DFT results

isolated Ru adatom on Ru(0001) with 0.25 ML of Ge substituted into the surface layer by GGA-PBEsol (remark: the added element's arrangement is assumed) => shortest interatomic distance to Ru at the top of the lowest hopping barrier 2.28 Å, saddle-point height over the outermost atom of the clean surface, lowest-energy hopping path 1.51 Å, Bader partial charge at the lowest-barrier hop's transition state -0.08 e, abs(ms) of the adatom from Hirshfeld partitioning, saddle point of the lowest-barrier hop 0.00 Bohr magnetons